First-principles data

Q: What does rev-vdW-DF2 give for P in place of one Rh atom 4.5 Å below the stepped Rh(211) surface?
A: The perpendicular height of phosphorus measured from the outermost atoms of the clean surface is -4.65 angstrom, the shift of P from its lattice site is 0.11 angstrom, the d_min(P–Rh) is 2.56 angstrom, the P Bader charge is -0.02 e and the maximum host-atom displacement Δr_max is 0.07 angstrom.

Task: estimate the TASK result for CaNi2Si2 [I4/mmm, No. 139] (remark: not checked against measurements).
Answer: a-axis ρ₀λ figure of merit in the constant-mean-free-path approximation 8.72 ×10⁻¹⁶ Ω m², product of bulk resistivity and electron mean free path for current along c, with constant mean free path 11.5 ×10⁻¹⁶ Ω m² and directionally averaged resistivity–mean free path product, constant-λ approximation 9.49 ×10⁻¹⁶ Ω m²